| compound | case | functional | remark | result |
|---|---|---|---|---|
| the reaction Mo(C6H6)* + O* → Mo(cyclo[CCHCHCHCHCH])* + OH* on Mo(321) | - | harmonic transition-state theory on r2SCAN+rVV10//rev-vdW-DF2 | the same calculation in rev-vdW-DF2 missed its lab check on barriers; the barrier may be far too high, as the path may not begin at the reactant's lowest pose | 200 °C forward rate constant per site at unit coverages, log10(k/s⁻¹) -4.4; 300 °C forward rate constant per site at unit coverages, log10(k/s⁻¹) -1.3; 400 °C forward rate constant per site at unit coverages, log10(k/s⁻¹) 0.9; log10(k$_{rev}$/s⁻¹) at 300 °C, per site at unit coverages 1.9 |
| reaction Ru(Cp)* → Ru(cyclo[CCHCHCHCH])* + H* on Ru(0001) precovered with 3.9 N per nm² | surface cell area 1.02 nm² | harmonic transition-state theory on optB88-vdW//rev-vdW-DF2 | the same calculation in rev-vdW-DF2 missed its lab check on clean surfaces' barriers; the layer rearranges into a higher form than its reference, and a lower one may exist; the search may have missed a lower arrangement of the layer | log10 k$_{fwd}$ (s⁻¹) at 200 °C 0.3; log10 k$_{fwd}$ (s⁻¹) at 300 °C 2.4; log10 k$_{fwd}$ (s⁻¹) at 400 °C 3.9; log10(k$_{rev}$/s⁻¹) at 300 °C, per site at unit coverages 9.3 |
| hydrogen abstraction from H$_{2}$O* by hfac* yielding OH* and Hhfac* on the (211) face of rhodium | Hhfac: hexafluoroacetylacetone (enol), hfac: hexafluoroacetylacetonate | harmonic transition-state theory on rev-vdW-DF2 | this method missed its lab check on barriers | 200 °C forward rate constant per site at unit coverages, log10(k/s⁻¹) 7.9; 300 °C forward rate constant per site at unit coverages, log10(k/s⁻¹) 8.4; 400 °C forward rate constant per site at unit coverages, log10(k/s⁻¹) 8.8; log10(k$_{rev}$/s⁻¹) at 300 °C, per site at unit coverages 7.1 |